r²SCAN+rVV10//rev-vdW-DF2 run on the reaction CH2CH* → C2H2* + H* on Al/Ru-terminated RuAl(110) (remark: not checked against measurements; the slab's lower magnetic state isn't used) finished: reaction energy (each species adsorbed separately) = -0.97 eV
rev-vdW-DF2 run on dissociation step *CHCCHCCO → *CHCCHC + *CO on the (100) facet of Rh (remark: not checked against measurements) finished: reaction energy (each species adsorbed separately) = -0.79 eV
RPBE//rev-vdW-DF2 run on the reaction CH3CH2OH* + Cl* → CH3CH2O* + HCl* on Ru(0001) precovered with 5.9 Cl per nm², 1.02 nm² cell (remark: not checked against measurements) finished: reaction energy (each species adsorbed separately) = 1.26 eV
RPBE//rev-vdW-DF2 run on dissociation of adsorbed CH₃CH₂I into adsorbed C₂H₅ and I on O-precovered Mo(110) (10.7 O atoms per nm²), in-plane cell area 1.12 nm² (remark: not checked against measurements; the layer has a lower arrangement that the search missed) finished: reaction energy (each species adsorbed separately) = -0.90 eV
RPBE//rev-vdW-DF2 run on loss of one H atom from adsorbed CHCHCCHO to the Ir(100) surface, leaving CHCHCCO* and H* (remark: not checked against measurements) finished: reaction energy (each species adsorbed separately) = -0.14 eV
ωB97M-V//r²SCAN+rVV10 run on otherwise clean (110) surface of GaAs subjected to −1.5% strain in the surface plane, reaction H* + H* → H2(g) (recombinative desorption) at two bonded surface atoms (Ga-H and As-H), A = 1.31 nm² per surface cell (remark: not checked against measurements) finished: reaction energy (to the separated products) = 0.21 eV, reaction energy (to the adsorbed products, before desorption) = 0.10 eV, desorption energy of the gaseous product = 0.11 eV
r²SCAN+rVV10 run on Si(100)-(2×1), with one F on each dimer atom, etch step F(g) → F (on its neighbour Si), with the surface's Si-Si parted (the first reaction of F• near the C-Si back bond of (*Si)2CF2; once the site has reacted with 1 F2; C in place of the reacting Si atom), 1.18 nm² cell (remark: not checked against measurements; the path was followed in a higher electronic state) finished: reaction energy (from the separated reactants to the product) = -3.35 eV
RPBE//rev-vdW-DF2 run on NiI(a) → Ni(a) + I(a) dissociation step on the Al-terminated NiAl(100) facet (remark: this method puts whole depositions too far uphill) finished: reaction energy (each species adsorbed separately) = 0.09 eV
RPBE//rev-vdW-DF2 run on AlHBr* dissociation to AlBr* + H* on the (110) face of Al-terminated D0₂₃ (ZrAl3-type) ZrAl₃ (remark: this method puts whole depositions too far uphill) finished: reaction energy (each species adsorbed separately) = 0.08 eV
optB88-vdW//rev-vdW-DF2 run on CH₃CH(CH)NCHCNC(CH₃)CH₃* → CH₃C(CH₃)NCCHN* + CH₃CHCH* on Co/Si-terminated CoSi₂(110) (remark: not checked against measurements) finished: reaction energy (each species adsorbed separately) = -0.39 eV
optB88-vdW//rev-vdW-DF2 run on NiSi(010) surface step SiH₃I(ad) → SiH₂I(ad) + H(ad) (Ni/Si-terminated, cell edges b < a < c) (remark: not checked against measurements) finished: reaction energy (each species adsorbed separately) = -0.60 eV
HSE06-D3(BJ)//r²SCAN+rVV10 run on β-Si₃N₄(0001) surface with 6.0 NH₂ and 6.0 NH groups per nm², etch step (*N)2TiF2 + HF(g) + H2O(g) → (*N)TiF3 + *NH + H2O(g) (HF breaking the Ti-N back bond, with H2O as the proton's relay; once the site has reacted with 1 HF; Ti in place of the reacting Si atom; the site also has a dative bond to *NH2), surface area of 1.50 nm² per cell (remark: not checked against measurements; other bonds change too) finished: reaction energy (from the separated reactants to the separated products, at the best site found) = -1.45 eV
HSE06-D3(BJ)//r²SCAN+rVV10 run on hydrogen-covered 4H-SiC(11-20), reaction Cl(g) + H* → HCl(g) (abstraction by a radical) at a surface Si atom, A = 1.07 nm² per surface cell (remark: not checked against measurements; other bonds change too) finished: reaction energy (from the separated reactants to the separated products) = -0.61 eV, reaction energy (from the separated reactants to the adsorbed products, before desorption) = -1.06 eV, desorption energy of the gaseous product = 0.45 eV
RPBE//rev-vdW-DF2 run on bond cleavage in adsorbed SiI₂ yielding SiI* + I* on the Mo/Si termination of tetragonal MoSi₂(110) (remark: not checked against measurements) finished: reaction energy (each species adsorbed separately) = -0.38 eV
rev-vdW-DF2 run on surface reaction HBr(a) → Br(a) + H(a) on Si-terminated HfSi(210), indexed with b < c < a (remark: not checked against measurements) finished: reaction energy (each species adsorbed separately) = -1.46 eV
r²SCAN+rVV10//rev-vdW-DF2 run on the reaction CH3NCH2* → CH2NCH2* + H* on Al-terminated Ni2Al3(10-11) (remark: not checked against measurements) finished: reaction energy (each species adsorbed separately) = 0.29 eV